Simulation summary

Within r²SCAN ΔSCF on r²SCAN+rVV10 geometries, an N atom (in C4H11N; bonded to 2 H and C, and to Si of the surface; donating 2 H bonds to Cl) of reacted tBuNH2 (bonded to the surface, from which Cl came loose) on Si(100)-(2×1), with one Cl on each dimer atom (coverage 0.85 per nm²) (remark: other products may be lower) is found to have an E$_B$(N 1s) (adsorbate-free surface E$_{vac}$ = 0, calibrated to one experimental line) of 405.98 eV.
An N atom (bonded to 2 C and Hf, and to Cu of the surface; one of 2 alike) of intact adsorbed Hf(NEtMe)4 on pristine Cu(111) (coverage 0.67 per nm²) was studied in PBEsol ΔSCF on r²SCAN+rVV10 geometries (remark: its lab check passed, but had no case like this), where its N 1s binding energy (referenced to the Fermi level, calibrated to one measured line) equals 398.26 eV.
An N atom (bonded to 2 C and Zr; accepting an H bond from O) of intact adsorbed ZrCp(NMe2)3 on amorphous Al$_2$O$_3$ with 7.2 OH groups/nm² (coverage 0.45 per nm²) was studied in r²SCAN ΔSCF on r²SCAN+rVV10 geometries (remark: its lab check passed, but had no case like this; one small patch, and a learned potential made the glass; the surface is metastable, as it has a lower form; at best metastable, as a reacted form is lower; a bond of the surface opens), where its E$_B$(N 1s) (adsorbate-free surface E$_{vac}$ = 0, calibrated to one experimental line) equals 403.05 eV.
Within HSE06 ΔSCF on r²SCAN+rVV10 geometries, an N atom (in H3N2; bonded to 2 H and N, and to Ga of the surface; donating an H bond to N) of the adsorbed product of the step N2H4 → NHNH2* + H* (N2H4 dissociates at a bond to H) on bare (10-10) face of GaN (coverage 1.01 per nm²) (remark: its lab check passed, but had no case like this; the product may have lower forms) is found to have an E$_B$(N 1s) (adsorbate-free surface E$_{vac}$ = 0, calibrated to one experimental line) of 405.69 eV and a nitrogen 1s core-electron binding energy shift (ΔCEBE) from the same level in the substrate of 3.90 eV.
A surface N atom (bonded to 2 H and 2 Si; donating an H bond to Br; 0.1 Å below the adsorbate-free surface's top heavy atom) beside reacted HBr (split into Br (with no bond to the surface) and H (on N)) on β-Si3N4(0001) with 6.0 Si-H and 6.0 NH per nm² (coverage 0.67 per nm²) was studied in HSE06 ΔSCF on r²SCAN+rVV10 geometries (remark: its lab check passed, but had no case like this; other products may be lower), where its E$_B$(N 1s) (adsorbate-free surface E$_{vac}$ = 0, calibrated to one experimental line) equals 404.15 eV and its nitrogen 1s core-electron binding energy shift (ΔCEBE) from the same level in the substrate equals 2.66 eV.
An N atom (bonded to H, C and Si, and to Mo of the surface; one of 2 alike) of intact adsorbed SiH2(NHtBu)2 on pristine Mo(110) (coverage 0.65 per nm²) was studied in PBEsol ΔSCF on r²SCAN+rVV10 geometries (remark: its lab check passed, but had no case like this; at best metastable, as a reacted form is lower), where its N 1s binding energy (referenced to the Fermi level, calibrated to one measured line) equals 398.87 eV.
An N atom (in ClH3NSi; bonded to 2 H and Si; accepting an H bond from O, donating an H bond to O) of the adsorbed product of the step O-SiHCl2* + NH3 → O-SiHCl(NH2)* + HCl (earlier: SiHCl3 binds at O-H and loses Cl as HCl) on SiO$_2$(101) (α-cristobalite, single SiOH: 4.9 nm⁻²) (coverage 0.61 per nm²) was studied in PBEsol ΔSCF on r²SCAN+rVV10 geometries (remark: its lab check passed, but had no case like this; the product may have lower forms), where its E$_B$(N 1s) (adsorbate-free surface E$_{vac}$ = 0, calibrated to one experimental line) equals 404.99 eV.
Within r²SCAN ΔSCF on r²SCAN+rVV10 geometries, an N atom (bonded to 2 C, and to Cu of the surface) of intact adsorbed pyridine on bare (111) face of Cu$_2$O (coverage 0.81 per nm²) (remark: its lab check passed, but had no case like this; another termination may be more stable; the surface is metastable, as it has a lower form; includes a rearrangement of the slab; less sure, as electrons probably drifted into a level that the hole pulls down) is found to have an E$_B$(N 1s) (adsorbate-free surface E$_{vac}$ = 0, calibrated to one experimental line) of 405.45 eV.
Within r²SCAN ΔSCF on r²SCAN+rVV10 geometries, a surface N atom (bonded to 2 Al, and to C of the adsorbate; 0.1 Å above the adsorbate-free surface's top heavy atom) beside intact adsorbed W(CO)6 on bare AlN(10-10) (coverage 1.08 per nm²) (remark: its lab check passed, but had no case like this; at best metastable, as a reacted form is lower; a bond of the surface opens) is found to have an E$_B$(N 1s) (adsorbate-free surface E$_{vac}$ = 0, calibrated to one experimental line) of 401.52 eV, a nitrogen 1s core-electron binding energy shift (ΔCEBE) from the same level in the substrate of 0.41 eV, an initial-state contribution to the substrate-referenced nitrogen 1s binding-energy shift of 0.33 eV and a N 1s core-level shift from the substrate line (final-state part only) of 0.08 eV.
An N atom (in H3N2; bonded to 2 H and N, and to Zn of the surface; donating an H bond to O) of the adsorbed product of the step OH* + N2H4 → NHNH2* + H2O on hydroxylated (0001) surface of wurtzite ZnO with 5.6 bridging OH groups per nm² (coverage 0.92 per nm²) was studied in HSE06 ΔSCF on r²SCAN+rVV10 geometries (remark: the slab has an unscreened polarization field; the slab's own field lowers the top's lines by roughly 0.2 eV against the substrate's; the product may have lower forms), where its E$_B$(N 1s) (adsorbate-free surface E$_{vac}$ = 0, calibrated to one experimental line) equals 403.42 eV.
An N atom (bonded to 2 C and Zr, and to Ge of the surface; one of 2 alike) of intact adsorbed Zr(NMe2)4 on bare Ge(100) in the p(2×2) buckled-dimer reconstruction (coverage 0.78 per nm²) was studied in PBEsol ΔSCF on r²SCAN+rVV10 geometries (remark: its lab check passed, but had no case like this), where its E$_B$(N 1s) (adsorbate-free surface E$_{vac}$ = 0, calibrated to one experimental line) equals 403.76 eV.
Within LAK ΔSCF on r²SCAN geometries, an N atom (bonded to 6 Ti at 2.05 to 2.20 Å; bonded to the added Ti; in the electrode's outer plane) at Ti on Si's site (2.1 Å into the amorphous SiO2 from the electrode's outer plane) in a stack of amorphous SiO$_2$ sandwiched between TiN(001) electrodes with 1.7 additional O atoms/nm² (remark: atoms' shifts narrowly missed their lab check; one small model of the interface) is found to have a N 1s BE (vs. E$_F$, calibrated to one measured line) of 397.32 eV and a N 1s core-level shift (CLS) referenced to the mean binding energy within the electrode in the absence of the defect of 0.15 eV.
Within PBEsol ΔSCF on r²SCAN+rVV10 geometries, an N atom (bonded to H and 2 Si, and to In of the surface) of intact adsorbed SiMe3(NHSiMe3) on bare (110) face of InP (coverage 0.68 per nm²) (remark: its lab check passed, but had no case like this) is found to have an E$_B$(N 1s) (adsorbate-free surface E$_{vac}$ = 0, calibrated to one experimental line) of 403.50 eV.
An N atom (bonded to 2 C and Zr, and to Zr of the surface; one of 2 alike) of intact adsorbed Zr(NEtMe)4 on hydroxylated monoclinic ZrO2(-111), with 4.5 bridging OH per nm² (coverage 0.75 per nm²) was studied in HSE06 ΔSCF on r²SCAN+rVV10 geometries (remark: its lab check passed, but had no case like this; a bond of the surface opens), where its E$_B$(N 1s) (adsorbate-free surface E$_{vac}$ = 0, calibrated to one experimental line) equals 402.26 eV.
An N atom (bonded to 2 C and Hf) of intact adsorbed Hf(NMe2)4 on clean, distorted cubic TaN(100) surface (coverage 0.65 per nm²) was studied in RPBE ΔSCF on r²SCAN+rVV10 geometries (remark: its lab check passed, but had no case like this; the thin slab distorts; the surface is metastable, as it has a lower form; the slab is probably too thin, so it may be 0.4 eV off; the hole is probably overscreened in this small cell; a charge-transfer final state, so the main line may lie higher), where its N 1s binding energy (referenced to the Fermi level, calibrated to one measured line) equals 399.14 eV and its nitrogen 1s core-electron binding energy shift (ΔCEBE) from the same level in the substrate equals 0.69 eV.
An N atom (in C9H24N3Ti; bonded to 2 C and Ti, and to Ti of the surface) of reacted Ti(NEtMe)4 (split into C9H24N3Ti (on Si and Ti) and C3H8N (on Ti)) on bare (001) surface of C54-TiSi$_2$ (coverage 0.64 per nm²) was studied in r²SCAN ΔSCF on r²SCAN+rVV10 geometries (remark: its lab check passed, but had no case like this; the thin slab distorts; the surface is metastable, as it has a lower form; other products may be lower), where its N 1s binding energy (referenced to the Fermi level, calibrated to one measured line) equals 398.28 eV.
Within PBEsol ΔSCF on r²SCAN+rVV10 geometries, an N atom (in C8H25N4Sn; bonded to H, 2 C and Sn) of reacted Sn(NMe2)4 (turned into C8H25N4Sn (with H from the slab, on Hf and O)) on hydroxylated monoclinic HfO2(-111), with 2.3 terminal OH, 2.3 bridging OH and 2.3 H2O per nm² (coverage 0.76 per nm²) (remark: its lab check passed, but had no case like this; other products may be lower) is found to have an E$_B$(N 1s) (adsorbate-free surface E$_{vac}$ = 0, calibrated to one experimental line) of 404.84 eV.
An N atom (in C6H16NSi; bonded to 2 C and Si, and to Ga of the surface) of reacted SiH3(NiPr2) (split into C6H16NSi (on Ga and O) and H (on Ga)) on clean (010) surface of β-Ga$_2$O$_3$ (coverage 0.73 per nm²) was studied in r²SCAN ΔSCF on r²SCAN+rVV10 geometries (remark: its lab check passed, but had no case like this; the surface is metastable, as it has a lower form; other products may be lower), where its E$_B$(N 1s) (adsorbate-free surface E$_{vac}$ = 0, calibrated to one experimental line) equals 404.47 eV.
Within PBEsol ΔSCF on HSE06 geometries, an N atom (bonded to 3 Si at 1.73 to 1.83 Å; 3.2 Å from the defect's centre; 0.3 Å into the amorphous SiO2 from the interface) at a Si dangling bond (backed by three Si) with N in place of the Si (charge 0; 1.8 Å into the Si from the interface) in a stack of SiO$_2$/Si(001) structure after nitridation (remark: atoms' shifts narrowly missed their lab check; one small model of the interface) is found to have a N 1s peak position in binding energy (zero at the Si VBM, one-point experimental calibration) of 398.02 eV.